4H-SiC (P63mc) with Mn on 2.78% of the Si sites (1.3×10²¹ cm⁻³), periodic array of neutral dopants, site beside 4 C (quasi-cubic), at the undoped r2SCAN lattice, site symmetry 3m, no spin-orbit coupling by r2SCAN (remark: not checked against measurements; another form is close in energy, and other methods may prefer it) -> calculated mean position of the second-lowest majority-spin Mn d level in the band gap above the VBM 1.59 eV, calculated bottom of the second-lowest majority-spin Mn d level in the gap (above the valence band edge) 1.51 eV, calculated top of the second-lowest majority-spin Mn d level in the gap (above the valence band edge) 1.67 eV, fractional occupation of the second-lowest majority-channel Mn d level in the gap 0.0 %, share on Mn of the second-lowest majority-spin Mn d level in the gap 50 %